Computed values

a-InGaZnO4 (cooling rate 270 K/ps), O atom (bonded to 4 Zn; 3.24 Å from the defect) at an O vacancy (charge +2; the missing O was bonded to 1 In, 1 Ga and 1 Zn; nearest metals Zn at 1.7 Å, In at 2.1 Å, Ga at 2.9 Å, Zn at 3.2 Å and Zn at 3.5 Å) / r²SCAN (remark: such values missed their lab check; a learned potential made the glass; includes a lasting rearrangement of the glass) / ¹⁷O quadrupolar coupling constant C_Q: -1.73 MHz / asymmetry parameter η of the electric field gradient tensor: 0.87